First-principles data

Calculations on TiIrCoGe [I-4m2] (-1% uniaxial strain along [001]) with PET-OMat-S (machine-learned potential) yield a lowest optical phonon frequency at Γ (imaginary shown as negative) of 108.2 1/cm.
Calculations on TiPt2Se5Te [Cm] (at 6 GPa) with rVV10 yield a lowest optical phonon frequency at Γ (imaginary shown as negative) of 53.06 1/cm.
With PET-OMat-S (machine-learned potential), we obtain for HfAgNiCu [Pmmm] a lowest optical phonon frequency at Γ (imaginary shown as negative) of -59.93 1/cm.
Calculations on AgCd2AlSe4 [I-42m] with PBEsol yield a lowest optical phonon frequency at Γ (imaginary shown as negative) of 33.00 1/cm.
With PET-OMat-S+D3(BJ) (machine-learned potential), we obtain for SbNTe [P21/c] (+3% biaxial strain in the (001) plane, other dimensions held) (remark: doubtful: it relaxed to a cell whose proportions differ from the given one's by over 8%) a lowest optical phonon frequency at Γ (imaginary shown as negative) of -44.51 1/cm.
Calculations on AlZr2Sn [I4/mmm] with MACE-MPA-0 (machine-learned potential) yield a lowest optical phonon frequency at Γ (imaginary shown as negative) of 105.6 1/cm.
Calculations on In2Ga2PSb3 [P3m1] with PBEsol yield a lowest optical phonon frequency at Γ (imaginary shown as negative) of 28.84 1/cm.
With HSE06, we obtain for Nb3N2 [R-3c] a lowest optical phonon frequency at Γ (imaginary shown as negative) of 169.6 1/cm.